First-principles data

r2SCAN-D4//ωB97X-D3(BJ) predicts that the gas-phase electron-impact dissociative ionization e + InF₂(OH) → InF(OH)⁺ + F + 2e (remark: not checked against measurements) has a thermodynamic energy threshold E_thr at 0 K of 12.79 eV. B2GP-PLYP-D3(BJ)//ωB97X-D3(BJ) predicts that the RhF(NH₂)⁻ + F dissociation channel of electron attachment to an isolated RhF₂(NH₂) molecule (remark: not checked against measurements; a ground state's spin is unsure) has a thermodynamic energy threshold E_thr at 0 K of 1.35 eV. ωB97M-V//ωB97X-D3(BJ) gives the reaction ZrCl₂(OH)(g) + e⁻ → ZrCl(OH)⁺(g) + Cl⁻(g) + e⁻ (remark: not checked against measurements) a thermodynamic energy threshold E_thr at 0 K of 8.44 eV. PBE0-D3(BJ)//ωB97X-D3(BJ) predicts that the gas-phase dissociative electron attachment e⁻ + Pd(allyl)(OH) → Pd(allyl) + OH⁻ (remark: not checked against measurements) has a thermodynamic energy threshold E_thr at 0 K of 1.72 eV. r2SCAN-D4//ωB97X-D3(BJ) predicts that the gas-phase ion-pair formation e⁻ + SnH2(NMe2)2 → SnH(NMe2)2⁺ + H⁻ + e⁻ (remark: not checked against measurements) has a thermodynamic energy threshold E_thr at 0 K of 8.49 eV. PBE0-D3(BJ)//ωB97X-D3(BJ) predicts that gas-phase dissociative attachment (e + TiCl₃(NSi₂H₆) → NSi₂H₆ + TiCl₃⁻) (remark: not checked against measurements) has a thermodynamic energy threshold E_thr at 0 K of 1.63 eV. r2SCAN-D4//ωB97X-D3(BJ) gives the process C₂H₅Cl(g) + e⁻ → CH₃CHCl(g) + H⁺(g) + 2e⁻ (parent molecule: chloroethane) a thermodynamic energy threshold E_thr at 0 K of 17.46 eV. r2SCAN-D4//ωB97X-D3(BJ) predicts that the gas-phase dissociative ionization e⁻ + SbCl2(OMe) → SbCl(OMe) + Cl⁺ + 2 e⁻ (remark: not checked against measurements) has a thermodynamic energy threshold E_thr at 0 K of 16.61 eV. ωB97M-V//ωB97X-D3(BJ) predicts that the gas-phase dissociative electron attachment e⁻ + TiCp(OH)2 → TiCp(OH) + OH⁻ (remark: not checked against measurements) has a thermodynamic energy threshold E_thr at 0 K of 3.11 eV. PBE0-D3(BJ)//ωB97X-D3(BJ) gives the dissociative (e,2e) ionization of gas-phase ZrCl₄(CO) to CO⁺ and neutral ZrCl₄ (remark: not checked against measurements) a thermodynamic energy threshold E_thr at 0 K of 14.25 eV. B2GP-PLYP-D3(BJ)//ωB97X-D3(BJ) gives the gas-phase dissociative electron attachment e⁻ + TiCl4(OH2) → TiCl4⁻ + H2O (remark: not checked against measurements) a thermodynamic energy threshold E_thr at 0 K of -2.35 eV. ωB97M-V//ωB97X-D3(BJ) gives the gas-phase dissociative ionization e⁻ + IrCp(NMe3) → IrCp⁺ + NMe3 + 2 e⁻ (remark: not checked against measurements) a thermodynamic energy threshold E_thr at 0 K of 8.18 eV. CCSD(T)//ωB97X-D3(BJ) predicts that the gas-phase ion-pair formation e⁻ + ReO(NMe2) → Re(NMe2)⁺ + O⁻ + e⁻ (remark: not checked against measurements; some of this molecule's thresholds have a large triples correction; a ground state's spin is unsure) has a thermodynamic energy threshold E_thr at 0 K of 12.34 eV. ωB97M-V//ωB97X-D3(BJ) gives the gas-phase dissociative electron attachment e⁻ + Ni(MeCp)F → NiF + MeCp⁻ (remark: not checked against measurements) a thermodynamic energy threshold E_thr at 0 K of 1.88 eV. CCSD(T)//ωB97X-D3(BJ) gives the gas-phase electron-impact dissociative ionization e + PFBr₂ → PFBr⁺ + Br + 2e (remark: not checked against measurements) a thermodynamic energy threshold E_thr at 0 K of 11.29 eV. ωB97M-V//ωB97X-D3(BJ) predicts that electron-impact dissociative attachment of PH₂I gas forming PH₂ and I⁻ (remark: not checked against measurements) has a thermodynamic energy threshold E_thr at 0 K of -0.83 eV. B2GP-PLYP-D3(BJ)//ωB97X-D3(BJ) gives the gas-phase dissociative electron attachment e⁻ + CF3C≡CH → CF3 + C2H⁻ (parent molecule: 3,3,3-trifluoropropyne) (remark: not checked against measurements) a thermodynamic energy threshold E_thr at 0 K of 2.36 eV. CCSD(T)//ωB97X-D3(BJ) predicts that the gas-phase dissociative electron attachment e⁻ + GeCl(OH)2 → GeCl(OH) + OH⁻ (remark: not checked against measurements) has a thermodynamic energy threshold E_thr at 0 K of 0.32 eV. ωB97M-V//ωB97X-D3(BJ) gives the gas-phase dissociative electron attachment e⁻ + RhCp(NCMe) → Rh(NCMe) + Cp⁻ (NCMe: acetonitrile) (remark: not checked against measurements) a thermodynamic energy threshold E_thr at 0 K of 1.23 eV. PBE0-D3(BJ)//ωB97X-D3(BJ) predicts that the SnH₂I⁻ + I dissociation channel of electron attachment to an isolated SnH₂I₂ molecule (remark: not checked against measurements) has a thermodynamic energy threshold E_thr at 0 K of 0.04 eV. B2GP-PLYP-D3(BJ)//ωB97X-D3(BJ) predicts that the process GaH₂I(g) + e⁻ → GaH₂(g) + I⁺(g) + 2e⁻ (remark: not checked against measurements) has a thermodynamic energy threshold E_thr at 0 K of 13.59 eV. ωB97M-V//ωB97X-D3(BJ) predicts that the process TiCl₃(NSi₂H₆)(g) + e⁻ → TiCl₂(NSi₂H₆)(g) + Cl⁺(g) + 2e⁻ (remark: not checked against measurements) has a thermodynamic energy threshold E_thr at 0 K of 16.86 eV. B2GP-PLYP-D3(BJ)//ωB97X-D3(BJ) gives the gas-phase ion-pair formation e⁻ + RhCp(SMe2) → Rh(SMe2)⁺ + Cp⁻ + e⁻ (remark: not checked against measurements; a ground state's spin is unsure) a thermodynamic energy threshold E_thr at 0 K of 7.67 eV. B2GP-PLYP-D3(BJ)//ωB97X-D3(BJ) gives the gas-phase ion-pair formation e⁻ + SiMe2(iBu) → SiMe(iBu)⁺ + CH3⁻ + e⁻ (remark: not checked against measurements) a thermodynamic energy threshold E_thr at 0 K of 10.05 eV.